Sc impurity at the bcc-Mo Σ13(431)[-111] STGB, one solute atom per 1.01 nm² / DFT (r2SCAN) (remark: not checked against measurements) / free surface segregation energy E_seg (bulk Mo substitutional reference, as-cleaved solute site, exothermic negative) -1.10 eV
Sn at the coincidence interface between Mo(110) and bilayer graphene, one solute atom per 1.12 nm², matched at 16:22 surface cells, rotated by 6.2°, graphene strained by -0.1% and -2.6% / r2SCAN+rVV10 (remark: not checked against measurements; an idealized interface, with no sites tried inside the graphene) / free-surface segregation energy of a solute from a substitutional site in bulk Mo to the Mo fracture surface (negative if bound) -2.52 eV